{"formula": "SrH₂S₂", "case": "two-dimensional (2D) nanosheet, bilayer, 0° twist, H atop S", "xc": "PET-OMAD-S+D3(BJ) (machine-learned potential)", "interlayer binding energy of the bilayer [J m⁻²]": 0.378}
{"formula": "GeSb2Se4", "case": "sheet, two layers, parallel, Se over Se", "xc": "rev-vdW-DF2", "interlayer binding energy of the bilayer [J m⁻²]": 0.213}
{"formula": "boron monoselenide", "case": "two-dimensional (2D) nanosheet, 2L, θ = 180°, Se atop Se", "xc": "r²SCAN+D3(BJ)", "interlayer binding energy of the bilayer [J m⁻²]": 0.205}
{"formula": "PbAt₂", "case": "two-dimensional (2D) nanosheet, bilayer, 0° twist, At atop Pb", "xc": "SCAN+rVV10", "interlayer binding energy of the bilayer [J m⁻²]": 0.183}